crystal; symmetry; functional; remark; magnetic moment [Bohr magnetons per atom]
La2NBr; P63/mmc; DFT-r2SCAN; -; 0.00
HfTiV2Ga2; Amm2; DFT-r2SCAN; -; 0.03
Hg3Pb; Cmmm; DFT-PBEsol; -; 0.00
Ca3Cu2O4Br2; I4/mmm; optB86b-vdW; -; 0.00
tetragonal Cd2Au4Ca; I4/mmm; r²SCAN+rVV10; -; 0.00
trigonal Mg3Br5F; P31m; DFT-r2SCAN; -; 0.00
monoclinic TaRbB2O6; Cm; DFT-r2SCAN; -; 0.00
LiCl2; P42/mnm; r²SCAN+rVV10; -; 0.33
hexagonal VCsBr3; P63/mmc; r²SCAN+U+rVV10; -; 0.00
tetragonal ordered Mg0.25Hg0.25Cd0.5; I4/mmm; DFT-r2SCAN; -; 0.00
Ca2Rh3Ga; R-3m; DFT-PBEsol; -; 0.00
orthorhombic Ag4Y3Si4; Immm; DFT-r2SCAN; -; 0.00
cubic Pd7Li; Fm-3m; DFT-r2SCAN; -; 0.30
trigonal rubidium hexafluorogermanate; -; DFT-HSE06; -; 0.00
tetragonal BiAcTe4; P4/nmm; r²SCAN+rVV10; -; 0.00
rhombohedral Zn2PI; R-3m; r²SCAN+rVV10; -; 0.00
rhombohedral TaTi2O; R-3m; DFT-r2SCAN; -; 0.00
ScHI2; R3m; r²SCAN+D4; -; 0.00
rhombohedral YSrS2; R-3m; DFT-PBEsol; -; 0.00
YNb6Sn6; P6/mmm; DFT-r2SCAN; -; 0.00
monoclinic strontium orthogermanate; P21/c; DFT-r2SCAN; -; 0.00
tetragonal In2ThLa5; P4/mmm; DFT-r2SCAN; the magnetic order is undecided; 0.08
δ-yttrium dihydride; -; r²SCAN+rVV10; -; 0.00
orthorhombic GeAsP; Cmc21; r²SCAN+rVV10; -; 0.00
tetragonal Ir2Ru2NdB4; P-4; r²SCAN+rVV10; 4f moments left out; 0.00
AlGeP; Imm2; DFT-HSE06; -; 0.00
rhombohedral CaSiH; R-3m; DFT-r2SCAN; -; 0.00
orthorhombic CuNa2As; Cmcm; r²SCAN+rVV10; -; 0.00
rhombohedral BiLa2Te; R-3m; DFT-r2SCAN; -; 0.00
KBa3F6; R-3m; rev-vdW-DF2; -; 0.00
monoclinic Ta2PdSe6; C2/m; r²SCAN+rVV10; -; 0.00
Li2PbO2; Fdd2; DFT-PBE; -; 0.00